| crystal | symmetry | theory | result |
|---|---|---|---|
| SmNi4Si | No. 65 | DFT-r2SCAN | unscreened Drude plasma frequency ħω_p 4.33 eV; smallest eigenvalue of the unscreened plasma frequency tensor 3.75 eV; position of the lowest plasmon resonance 16.20 eV; −ε_1/ε_2 at 633 nm 0.46; fraction of incident sunlight absorbed by an opaque specimen 34 %; visible light transmittance of a 10 nm film 28 % |
| Mg3AuZn2 | No. 123 | DFT-r2SCAN | unscreened Drude plasma frequency ħω_p 8.03 eV; smallest eigenvalue of the unscreened plasma frequency tensor 7.47 eV; position of the lowest plasmon resonance 10.77 eV; −ε_1/ε_2 at 633 nm 2.4; fraction of incident sunlight absorbed by an opaque specimen 13 %; visible light transmittance of a 10 nm film 21 % |
| Ba2IrPt3Sn4 | No. 115 | DFT-r2SCAN | unscreened Drude plasma frequency ħω_p 4.08 eV; smallest eigenvalue of the unscreened plasma frequency tensor 2.48 eV; position of the lowest plasmon resonance 11.86 eV; −ε_1/ε_2 at 633 nm 0.60; fraction of incident sunlight absorbed by an opaque specimen 40 %; visible light transmittance of a 10 nm film 37 % |
| VCo3In2 | No. 123 | DFT-r2SCAN | unscreened Drude plasma frequency ħω_p 2.65 eV; smallest eigenvalue of the unscreened plasma frequency tensor 1.59 eV; position of the lowest plasmon resonance 14.11 eV; fraction of incident sunlight absorbed by an opaque specimen 44 %; visible light transmittance of a 10 nm film 18 %; spectral width of the hyperbolic regime 0.00 eV |
| Sr2RhSn2 | C2/m | DFT-r2SCAN | unscreened Drude plasma frequency ħω_p 2.66 eV; smallest eigenvalue of the unscreened plasma frequency tensor 1.60 eV; position of the lowest plasmon resonance 11.55 eV; fraction of incident sunlight absorbed by an opaque specimen 50 %; visible light transmittance of a 10 nm film 35 %; spectral width of the hyperbolic regime 0.00 eV |
| CaPd3B | No. 63 | DFT-r2SCAN | unscreened Drude plasma frequency ħω_p 3.72 eV; smallest eigenvalue of the unscreened plasma frequency tensor 2.74 eV; position of the lowest plasmon resonance 12.09 eV; fraction of incident sunlight absorbed by an opaque specimen 45 %; visible light transmittance of a 10 nm film 24 %; spectral width of the hyperbolic regime 0.00 eV |
| La2Pd4Pt2P | No. 139 | DFT-r2SCAN | unscreened Drude plasma frequency ħω_p 4.13 eV; smallest eigenvalue of the unscreened plasma frequency tensor 2.81 eV; position of the lowest plasmon resonance 10.96 eV; fraction of incident sunlight absorbed by an opaque specimen 47 %; visible light transmittance of a 10 nm film 35 %; spectral width of the hyperbolic regime 0.00 eV |
| BaTi2As2 | No. 139 | DFT-r2SCAN | unscreened Drude plasma frequency ħω_p 2.84 eV; position of the lowest plasmon resonance 13.32 eV; fraction of incident sunlight absorbed by an opaque specimen 63 %; visible light transmittance of a 10 nm film 45 %; average interband ε₂ between 800 and 2500 nm 9.2 |
| Mg6In5Al | No. 71 | DFT-r2SCAN | unscreened Drude plasma frequency ħω_p 8.79 eV; smallest eigenvalue of the unscreened plasma frequency tensor 8.20 eV; position of the lowest plasmon resonance 11.76 eV; −ε_1/ε_2 at 633 nm 0.83; fraction of incident sunlight absorbed by an opaque specimen 17 %; visible light transmittance of a 10 nm film 12 % |
| beta-MoNi4 | - | DFT-r2SCAN | unscreened Drude plasma frequency ħω_p 3.28 eV; smallest eigenvalue of the unscreened plasma frequency tensor 3.02 eV; position of the lowest plasmon resonance 12.60 eV; fraction of incident sunlight absorbed by an opaque specimen 34 %; visible light transmittance of a 10 nm film 8 %; spectral width of the hyperbolic regime 0.00 eV |
| Ti2IrPd | P4/mmm | DFT-r2SCAN | unscreened Drude plasma frequency ħω_p 4.28 eV; smallest eigenvalue of the unscreened plasma frequency tensor 2.40 eV; position of the lowest plasmon resonance 11.78 eV; −ε_1/ε_2 at 633 nm 0.05; fraction of incident sunlight absorbed by an opaque specimen 41 %; visible light transmittance of a 10 nm film 23 % |
| BaRhSn | No. 129 | DFT-r2SCAN | unscreened Drude plasma frequency ħω_p 3.17 eV; smallest eigenvalue of the unscreened plasma frequency tensor 2.70 eV; position of the lowest plasmon resonance 10.74 eV; −ε_1/ε_2 at 633 nm 0.31; fraction of incident sunlight absorbed by an opaque specimen 51 %; visible light transmittance of a 10 nm film 38 % |